First-principles data

compound; symmetry; system; theory; work function [eV]
Br₆Cs₂Ta; P3̄m1; (0001) facet, film 18.8 angstroms in thickness; r²SCAN; 3.43